Simulation summary

| formula | symmetry | system | theory | result |
|---|---|---|---|---|
| Hg2ZnSeTe2 | I-4m2 | - | Stillinger-Weber (force field) | GH 16.97 GPa; isotropic Young's modulus in the Voigt–Reuss–Hill (VRH) scheme 45.53 GPa; elastic constant C11 73.80 GPa; elastic constant C12 31.61 GPa; elastic constant C13 38.74 GPa; elastic constant C33 65.40 GPa |
| Ga2AlP3 | I-4m2 | +1% biaxial strain in the (001) plane | DD-r²SCANH | calculated direct gap Eg,dir 2.424 eV |